At the WC level, Cd₆TeSe₅ (space group P31m, #157) shows a hole mass (harmonic mean over directions) of 0.136 m_e.

At the TASK level, ordered Mg₀.₅Cd₀.₅Se₀.₅Te₀.₅ (space group Cc, #9) shows a hole mass (harmonic mean over directions) of 0.534 m_e.

At the MS2 level, TiAu₂F₆ (space group P3̄1m, #162) shows a hole mass (harmonic mean over directions) of 2.307 m_e.

At the PBEsol level, Cd₂PbRb₂Te₄ (space group C2/m, #12) shows a hole mass (harmonic mean over directions) of 0.619 m_e, a shear modulus (Hill average) of 11.45 GPa, a Young's modulus (Hill average) of 29.01 GPa, a Poisson's ratio (Hill average) of 0.267 and a longitudinal speed of sound in a polycrystal of 2.504 km/s.

At the vdW-DF3-opt2 level, AlRhBr₆ (space group C2, #5) (remark: doubtful) shows a hole mass (harmonic mean over directions) of 2.393 m_e.

At the optB88-vdW level, Ga2Al2P3Sb (space group C2) shows a hole mass (harmonic mean over directions) of 0.235 m_e.

According to mBEEF, MgPb₂SSe₂ (space group Imm2, #44) has a hole mass (harmonic mean over directions) of 0.239 m_e.

According to HSE06, PdKCsC₂ (space group P3m1, #156) (remark: doubtful) has a hole mass (harmonic mean over directions) of 0.701 m_e.

At the r²SCAN level, SnThK₂Se₄ (space group P2/m, #10) shows a hole mass (harmonic mean over directions) of 0.578 m_e.

At the r²SCAN level, Al₂GaIn₃Sb₆ (space group Cm, #8) shows a hole mass (harmonic mean over directions) of 0.084 m_e, a highest zone-centre vibration of the computed cell of 307.8 cm⁻¹ and an energy of mixing from Ga2AlSb3 and In2AlSb3 in the Cm structure of 0.069 meV/atom.

According to HSE06, CaZnW2O8 (space group I-4) (remark: doubtful) has a hole mass (harmonic mean over directions) of 1.966 m_e.

According to mBEEF, BiY₃O₄Se₂ (space group Amm2, #38) has a hole mass (harmonic mean over directions) of 0.688 m_e and an energy of mixing from Bi2O2Se and Y2O2Se in the I4/mmm structure of 4.765 meV/atom.

At the r2SCAN+D3(BJ) level, KHI₂ (space group P6₃/mmc, #194) shows a hole mass (harmonic mean over directions) of 0.958 m_e and a highest zone-centre vibration of the computed cell of 1319 cm⁻¹.

At the TASK level, In₂Si₄O₁₁ (space group P1̄, #2) (remark: doubtful) shows a hole mass (harmonic mean over directions) of 8.721 m_e.

At the HSE06 level, Sn₅GeS₂Se₂Te₂ (space group Cm, #8) shows a hole mass (harmonic mean over directions) of 0.105 m_e.

According to PBEsol, Fr2K2OBrCl (space group I4mm) (remark: doubtful) has a hole mass (harmonic mean over directions) of 1.696 m_e.

According to optB86b-vdW, Cd₂Na₂SSe₂ (space group C2/m, #12) has a hole mass (harmonic mean over directions) of 0.474 m_e.

According to LDA, LuLiSTe (space group R-3m) has a hole mass (harmonic mean over directions) of 0.623 m_e.

According to r²SCAN, AuNaRb₃ICl₂ (space group Pm, #6) (remark: doubtful) has a hole mass (harmonic mean over directions) of 2.207 m_e.

According to r²SCAN, ZnLi₂GeTe₄ (space group I4̄, #82) has a hole mass (harmonic mean over directions) of 0.356 m_e.

At the PBEsol level, CdZnMgSe₃ (space group P1, #1) shows a hole mass (harmonic mean over directions) of 0.291 m_e, a shear modulus (Hill average) of 18.52 GPa, a Young's modulus (Hill average) of 49.86 GPa, a Poisson's ratio (Hill average) of 0.346 and a longitudinal speed of sound in a polycrystal of 4.058 km/s.

According to HISS+SOC, ordered Mg₀.₅Hg₀.₅SnAs₂ (space group I4̄, #82) has a hole mass (harmonic mean over directions) of 0.114 m_e and an energy of mixing from HgSnAs2 and MgSnAs2 in the I-42d structure of -0.415 meV/atom.

At the LDA level, ordered Sc₀.₅Al₀.₅N (space group R3m, #160) (at 16 GPa) (remark: doubtful) shows a hole mass (harmonic mean over directions) of 3.271 m_e.

At the HSE06 level, KNO2 (space group C2) (remark: doubtful) shows a hole mass (harmonic mean over directions) of 5.938 m_e.

At the HSE06 level, In3Ga5Sb8 (space group I-4m2) shows a hole mass (harmonic mean over directions) of 0.064 m_e and an energy of mixing from InSb and GaSb in the F-43m structure of 19.06 meV/atom.

According to AM05, SiCN₂ (space group Pmn2₁, #31) has a hole mass (harmonic mean over directions) of 0.571 m_e.

According to vdW-DF-cx, Mg3STe2 (space group P-3m1) has a hole mass (harmonic mean over directions) of 0.336 m_e.

At the PBEsol level, ordered Mg₀.₄Cd₀.₆S₀.₂Se₀.₈ (space group Imm2, #44) shows a hole mass (harmonic mean over directions) of 0.333 m_e, a shear modulus (Hill average) of 15.56 GPa, a Young's modulus (Hill average) of 42.41 GPa, a Poisson's ratio (Hill average) of 0.363 and a longitudinal speed of sound in a polycrystal of 3.976 km/s.

At the HLE17 level, Sr₃Ba₃Te₂Se₄ (space group C2, #5) shows a hole mass (harmonic mean over directions) of 0.608 m_e.

At the rVV10 level, Al₃P₂As (space group Imm2, #44) shows a hole mass (harmonic mean over directions) of 0.358 m_e.

According to r²SCAN, V₂Li₂MgBaO₈ (space group P3̄, #147) (remark: doubtful) has a hole mass (harmonic mean over directions) of 3.106 m_e.

At the r²SCAN level, NbAlO₄ (space group Pnc2, #30) (remark: doubtful) shows a hole mass (harmonic mean over directions) of 2.017 m_e.